Mo3S5Te [Cm, No. 8] | r²SCAN+SOC | hole mass (harmonic mean over directions) 0.941 m_e